According to RPBE on r2SCAN geometries, one impact of a neutral 25 eV F atom on free monolayer of h-BN (incident along the normal, on a line that passes 0.71 Å from B at the top and 0.73 Å from N at the top, slab at 0 K, at the moment of the greatest force on the projectile) (remark: not checked against measurements; one trajectory, not a mean) has an E_pot relative to the resting slab plus the isolated projectile of 12.36 eV.
At the PBEsol on r2SCAN geometries level, one impact of a neutral 25 eV Kr atom on amorphous SiO2 with 4.1 Si-CH3 per nm² (incident along the normal, on a line that passes 0.98 Å from H 1.2 Å above the top and 1.54 Å from H 1.4 Å above the top, slab at 0 K, at the moment of the greatest force on the projectile) (remark: not checked against measurements; one trajectory, not a mean; a learned potential made the glass) shows an E_pot relative to the resting slab plus the isolated projectile of 6.08 eV.
According to r2SCAN+rVV10 on r2SCAN geometries, one impact of a neutral 25 eV Ar atom on Si(111), with one H on each top Si atom, after 7.8 exchanges per nm² of H for F (incident along the normal, on a line that passes 1.72 Å from F 1.6 Å above the top and 1.72 Å from Si at the top, slab at 0 K, at the moment of the greatest force on the projectile) (remark: not checked against measurements; one trajectory, not a mean) has an E_pot relative to the resting slab plus the isolated projectile of 13.86 eV.
According to r2SCAN+rVV10 on r2SCAN geometries, one impact of a neutral 25 eV Ar atom on β-Si₃N₄(0001) with surface densities of 6.0 nm⁻² for NH₂ and 6.0 nm⁻² for NH (incident along the normal, aimed at a point 0.1 Å from the highest Si atom, on a line that passes 0.52 Å from H 0.9 Å above the top and 0.98 Å from N at the top, slab at 0 K, at the moment of the greatest force on the projectile) (remark: not checked against measurements; one trajectory, not a mean) has an E_pot relative to the resting slab plus the isolated projectile of 14.84 eV.
At the PBEsol on r2SCAN geometries level, one impact of a neutral 15 eV Ar atom on rearranged form of amorphous Al2O3 with F (incident along the normal, aimed at a point 0.1 Å from the highest Al atom, on a line that passes 0.84 Å from F 1.3 Å above the top and 0.10 Å from Al at the top, slab at 0 K, at the moment of the greatest force on the projectile) (remark: not checked against measurements; one trajectory, not a mean; a learned potential made the glass) shows an E_pot relative to the resting slab plus the isolated projectile of 3.94 eV.
At the PBEsol on r2SCAN geometries level, one impact of a neutral 15 eV Ar atom on Mo(110), with half a layer of O in threefold hollows (2×1) (incident along the normal, aimed at a point 0.1 Å from the highest Mo atom, on a line that passes 1.77 Å from O 1.1 Å above the top and 1.78 Å from O 1.1 Å above the top, slab at 0 K, at the moment of the greatest force on the projectile) (remark: not checked against measurements; one trajectory, not a mean) shows an E_pot relative to the resting slab plus the isolated projectile of 9.72 eV.
At the PBEsol on r2SCAN geometries level, one impact of a neutral 50 eV Ar atom on bare monoclinic HfO2(-111) (incident at 30° from the normal, on a line that passes 0.55 Å from Hf 1.2 Å below the top and 1.68 Å from O 0.6 Å below the top, slab at 0 K, at the moment of the greatest force on the projectile) (remark: not checked against measurements; one trajectory, not a mean) shows an E_pot relative to the resting slab plus the isolated projectile of 35.92 eV.